Calculated properties

At the r2SCAN meta-GGA level, K2Li3GaO4 (Ibam) shows a ρ of 3.06 g/cc and a cohesive energy Ec of 4.00 eV/atom.
According to r2SCAN meta-GGA, intermetallic WFe2 (I4/mmm) has a ρ of 12.71 g/cc, a ΔE vs. competing phases of 123 meV per atom, a cohesive energy Ec of 5.64 eV/atom and a Fermi-level density of states of 0.51 per eV per atom.